- 4H-SiC in P63mc, +1% biaxial strain in the (11-20) plane: DFT-PBEsol calculated electronic band gap 1.98 eV; vs measured: unstrained SiC (4H, P63mc): band gap = 3.26 eV (below 5 K)
- Cd6SeSTe4 in P3, -2.4% uniaxial strain along [1-100]: GLLB-SC calculated electronic band gap 0.90 eV
- inverse perovskite InLu₃N: DFT-PBE calculated electronic band gap 0.00 eV
- Mo, at 3 GPa: DFT-r2SCAN calculated electronic band gap 0.00 eV; vs measured: Mo (Im-3m) at ambient pressure: band gap = 0 eV (a metal, no gap)